First-principles data

| compound | functional | remark | result |
|---|---|---|---|
| film of In(110) on Pd2Ge(10-11) | r2SCAN+rVV10 | - | work of separation 2.23 J/m²; shortest distance across 2.69 Å; contact potential -0.431 eV |
| film of Cr2AlC(0001) on LaSeF(0001) | r2SCAN+rVV10 | this method failed a lab check: work of separation | work of separation 1.92 J/m² |
| Pnma LaGaO3(100) on Pm-3m CsHgF3(110) | r2SCAN+rVV10 | - | work of separation 1.51 J/m²; shortest distance across 1.92 Å; interface dipole 0.743 eV |
| film of Ti2Se(010) on Ag3Sn(100) | r2SCAN+rVV10 | - | work of separation 1.97 J/m²; shortest distance across 2.63 Å; contact potential -0.814 eV |
| film of HfH2(101) on Sb(0001) | r2SCAN+rVV10 | - | work of separation 0.832 J/m²; shortest distance across 2.50 Å; contact potential -0.456 eV |
| film of NbP(101) on Cu(111), fit 4 | r2SCAN+rVV10 | - | work of separation 2.94 J/m²; shortest distance across 2.17 Å; contact potential -0.435 eV |
| film of Cu2GeTe3(121) on hexagonal MoS2(0001) | r2SCAN+rVV10 | this method failed a lab check: work of separation | work of separation 0.225 J/m² |
| film of SrMg(110) on Ni(110) | r2SCAN+rVV10 | - | work of separation 2.82 J/m²; shortest distance across 2.63 Å; contact potential -1.48 eV |
| P-3m1 Ta2C(01-11) on P-31m Ta2N(11-2-1) | r2SCAN+rVV10 | - | work of separation 5.59 J/m²; shortest distance across 2.16 Å; contact potential 0.248 eV |
| Pnma Ni2Si(101) on I-42d CdSnP2(110) | r2SCAN+rVV10 | this method failed a lab check: work of separation | work of separation 2.15 J/m² |
| film of Ag(100) on Ba2BiSbO6(11-20) | r2SCAN+rVV10 | this method failed a lab check: work of separation | work of separation 0.837 J/m² |
| film of CeO2(111) on Cu2MgSiSe4(010) | r2SCAN+rVV10 | - | work of separation 0.732 J/m²; shortest distance across 1.94 Å; interface dipole -0.357 eV |
| film of Ba2ZnN2(110) on CdSnAs2(101) | r2SCAN+rVV10 | - | work of separation 1.19 J/m²; shortest distance across 1.95 Å; interface dipole -2.34 eV |
| film of fcc Co(100) on W5Si3(100), fit 2 | r2SCAN+rVV10 | - | work of separation 3.34 J/m²; shortest distance across 2.44 Å; contact potential 0.114 eV |
| film of RbTmO2(10-14) on LaScO3(111), fit 2 | r2SCAN+rVV10 | - | work of separation 1.07 J/m²; shortest distance across 2.10 Å; interface dipole -0.880 eV |
| film of LaRh2(100) on Sr3BiN(100), fit 2 | r2SCAN+rVV10 | this method failed a lab check: work of separation | work of separation 1.90 J/m² |
| P4/mmm SrNb4O6(001) on Fm-3m Al(100), fit 2 | r2SCAN+rVV10 | - | work of separation 1.31 J/m²; shortest distance across 2.80 Å; contact potential -1.42 eV |
| film of SrTiO3(110) on InN(11-20), fit 2 | r2SCAN+rVV10 | - | work of separation 1.51 J/m²; shortest distance across 2.09 Å; interface dipole -0.458 eV |
| R-3m Sb(01-15) on P21/c As2Se3(010) | r2SCAN+rVV10 | this method failed a lab check: work of separation | work of separation 0.266 J/m² |
| film of MgSe2(100) on cubic GaN(100) | r2SCAN+rVV10 | - | work of separation 2.59 J/m²; shortest distance across 2.06 Å; interface dipole -1.61 eV |
| F-43m CuBr(110) on F-43m TiCoSb(110) | r2SCAN+rVV10 | - | work of separation 1.55 J/m²; shortest distance across 2.47 Å; interface dipole 0.0645 eV |
| Pm-3m NdHg(100) on P4/nmm ThOTe(001) | r2SCAN+rVV10 | this method failed a lab check: work of separation | work of separation 1.51 J/m² |
| film of Ru5Si3(010) on Sr4P2O(110) | r2SCAN+rVV10 | this method failed a lab check: work of separation | work of separation 1.68 J/m² |
| film of TaMoN(001) on OsSb2(101) | r2SCAN+rVV10 | this method failed a lab check: work of separation | work of separation 1.60 J/m² |
| P63/mmc Ti3AlC2(0001) on P63/mmc Zn(0001) | r2SCAN+rVV10 | - | work of separation 3.25 J/m²; shortest distance across 2.62 Å; contact potential 0.629 eV |
| film of PbTi3O7(100) on GaP(110) | r2SCAN+rVV10 | - | work of separation 1.00 J/m²; shortest distance across 1.85 Å; interface dipole -1.16 eV |
| film of Na3AgO2(112) on tetragonal BaTiO3(110) | r2SCAN+rVV10 | - | work of separation 1.23 J/m²; shortest distance across 1.87 Å; interface dipole -1.49 eV |
| film of trigonal La2O3(0001) on RuGa2(001) | r2SCAN+rVV10 | - | work of separation 1.24 J/m²; shortest distance across 2.12 Å; interface dipole -1.43 eV |
| film of ε-GaSe(0001) on CaF2(111) | r2SCAN+rVV10 | - | work of separation 0.322 J/m²; shortest distance across 3.34 Å; interface dipole -0.272 eV |
| film of CaMg2N2(0001) on Ge2As2Te5(0001) | r2SCAN+rVV10 | - | work of separation 0.518 J/m²; shortest distance across 2.99 Å; interface dipole -0.887 eV |
| film of TiO2(100) [P42/mnm] on ZnSe(100) | r2SCAN+rVV10 | - | work of separation 0.277 J/m²; shortest distance across 2.09 Å; interface dipole -0.151 eV |
| film of PtSe2(0001) on CaF2(111) | r2SCAN+rVV10 | this method failed a lab check: work of separation | work of separation 0.373 J/m² |